Within DFT (r2SCAN), a Si dangling bond (three O back bonds) near the SiO2/Si(001) interface (model 2) (2.6 Å into the amorphous SiO2 from interface 1, total charge +1, reaction: Si-H → bare Si + H on a nearby anion) (remark: one path at one site in one model; the products have a lower arrangement; only H's modes are counted, with one too many at the saddle; the same calculation in HSE06 missed its lab check) is found to have a ZPE(TS) − ZPE(initial state), H isotope of -0.049 eV, a ΔZPE of the forward barrier for D of -0.035 eV, a ZPVE correction to the reverse reaction barrier with H of -0.109 eV, a ΔE_ZPE,rev (D) of -0.077 eV, a ZPE correction to ΔE_rxn with ordinary hydrogen (protium) of 0.060 eV and a ZPE correction to the reaction energy (D) of 0.042 eV.